DFT results

1. clean amorphous Al$_2$O$_3$, RuO4 adsorbed, 1.11 nm² surface unit cell: r2SCAN+rVV10 (remark: one patch of a glass that a learned potential made) nearest-neighbor distance from the molecule's O to surface Al 1.81 angstrom, nearest-neighbor distance from the molecule's Ru to surface O 2.03 angstrom, maximum Ru-O bond elongation upon adsorption 9 %, q$_{Bader}$ of the adsorbed molecule -0.44 e